Calculations on a pair of neutral Si and La atoms in vacuum (pair energy minus the sum of the isolated-atom energies, lowest state found) with scalar-relativistic PBE0 (remark: not checked against measurements) yield an interatomic potential energy U(r) at r = 1.2 Å of 69.40 eV, an interatomic potential energy U(r) at r = 1.3 Å of 46.26 eV, an interatomic potential energy U(r) at r = 1.4 Å of 30.19 eV, an interatomic potential energy U(r) at r = 1.5 Å of 19.04 eV, an interatomic potential energy U(r) at r = 1.6 Å of 11.51 eV and an interatomic potential energy U(r) at r = 1.8 Å of 3.021 eV.
With scalar-relativistic Hartree-Fock, we obtain for a pair of neutral Ar and Te atoms in vacuum (pair energy minus the sum of the isolated-atom energies, lowest state found) (remark: not checked against measurements) an interatomic potential energy U(r) at r = 1.2 Å of 83.99 eV, an interatomic potential energy U(r) at r = 1.3 Å of 57.93 eV, an interatomic potential energy U(r) at r = 1.4 Å of 39.79 eV, an interatomic potential energy U(r) at r = 1.5 Å of 27.36 eV, an interatomic potential energy U(r) at r = 1.6 Å of 18.93 eV and an interatomic potential energy U(r) at r = 1.8 Å of 9.429 eV.
Calculations on SiH2 adsorbed on Co/Si-terminated CoSi(100) with rev-vdW-DF2 yield a d(Si_ads–Co_surf), shortest of 2.23 Å, a shortest bond between an Si atom of the adsorbate and an Si atom of the surface of 2.31 Å, a d(H_ads–Co_surf), shortest of 1.59 Å and a d<sub>max</sub>(Si-H) within the adsorbate of 1.76 Å.
With r2SCAN + Boltzmann transport with a constant mean free path, we obtain for Nb<sub>6</sub>Sn<sub>6</sub>Y [P6/mmm] (at the r2SCAN equilibrium geometry) (remark: not checked against measurements) a transverse ordinary magnetoresistance Δρ/ρ<sub>0</sub> (three-axis mean, B × mean free path = 100 T·nm) of 4.3 %, a transverse ordinary magnetoresistance Δρ/ρ<sub>0</sub> (three-axis mean, B × mean free path = 1000 T·nm) of 62 %, a longitudinal orbital magnetoresistance Δρ/ρ at Bℓ = 100 T nm, averaged over three axes of 1.9 % and a longitudinal orbital magnetoresistance Δρ/ρ at Bℓ = 1000 T nm, averaged over three axes of 16 %.